r2SCAN run on O at the Σ5 (210)[001] symmetric tilt grain boundary in fcc Ir, 1.21 solute atoms per nm² (remark: this method missed its lab check) finished: min. E_seg, E(most stable segregation site) − E(most stable site in bulk Ir) = -1.36 eV